caesium silver antimony bromide double perovskite in Fm-3m, no. 225 by LAK → theoretical minimum direct band gap 2.392 eV
SnGeSSe3, two-dimensional (2D) nanosheet by r²SCAN (remark: doubtful) → electron affinity 5.53 eV
orthorhombic Hg6SeSTe4 in C222, no. 21 by PET-MAD-S 1.6+D3(BJ) (machine-learned potential) → volume 32.3 A^3/atom
VZn2Al in P4/mmm, -3% biaxial strain in the (100) plane by PBE → c-axis lattice parameter 3.778 angstrom, calculated density 6.389 g/cm^3, average nearest-neighbor distance 2.642 angstrom, shortest bond length from V to its first coordination sphere 2.642 angstrom, maximum first-shell V–neighbour separation r_max 2.710 angstrom, relative change in the (100) interplanar spacing 2.007 %
monoclinic AuCu7O4 in P2/m, no. 10 by B3LYP → theoretical band-gap energy 2.23 eV
orthorhombic Sn5Ge in F222, no. 22 by PBEsol → volume 25.4 A^3/atom
In2Te5 in I4/m by PBEsol → theoretical minimum direct band gap 0.825 eV
Au2CuSn in P-6m2 by PBEsol → enthalpy of formation 0.04 eV atom⁻¹
wurtzite zinc(II) oxide in P63mc, no. 186, under uniaxial strain of -2% in the [1-100] direction by SevenNet-l3i5 (machine-learned potential) → strain energy 1.675 meV atom⁻¹, uniaxial stress (+ tensile, − compressive) -2.123 GPa
monoclinic Nb3Cr2N5 in C2/m, no. 12, +3.6% biaxial strain parallel to (100), zero out-of-plane strain by PBE → net magnetization 0.54 Bohr magnetons per atom
trigonal NbPCl in P3m1, no. 156 by optB88-vdW → N(E) within ~0.2 eV of EF 0.942 states/eV per atom, average Fermi velocity 2.497 10⁵ m/s
orthorhombic ZrSi2O6 in C222, no. 21, under uniaxial strain of -3% in the [010] direction by PBEsol → a-axis length 5.208 angstrom, lattice parameter b 9.622 angstrom, c-axis lattice parameter 6.111 angstrom, calculated density 2.640 g/cm^3, average nearest-neighbor distance 1.658 angstrom, shortest bond length from Zr to its first coordination sphere 1.944 angstrom